Calculated properties

Q: What does r2SCAN give for Ca4Ag4BAs3S12 in R3, no. 146?
A: The density is 3.31 g/cm³, the energy above competing phases is 16 meV/atom and the cohesive energy is 3.88 eV/atom.

Task: estimate the r2SCAN+rVV10 result for Sr7MgBi4I4 (strontium magnesium bismuth iodide) in Pc, no. 7.
Answer: formation energy -1.39 eV/atom

Q: What does r2SCAN+rVV10 give for AgMo6Te6 (silver molybdenum telluride) in C2/m, no. 12?
A: The magnetic moment is 0.00 μB/atom.

Task: estimate the r2SCAN result for Hf2Nb4Ge6Sb5Te in P4mm, no. 99.
Answer: volume 19.8 Å³/atom